Computed values

SrRh₄Bi₁₂ intermetallic (space group Im3̄)
functional: r2SCAN+rVV10
states at the Fermi level: 0.45 per eV per atom

La2Pd4AlSn3 (space group P-4m2)
functional: r2SCAN meta-GGA
states at the Fermi level: 0.58 per eV per atom

NiPd₂Cu intermetallic (space group P4/mmm)
functional: r2SCAN meta-GGA
states at the Fermi level: 0.67 per eV per atom

Cu₂SBr₂ (space group C2/m)
functional: r2SCAN meta-GGA
states at the Fermi level: 0.55 per eV per atom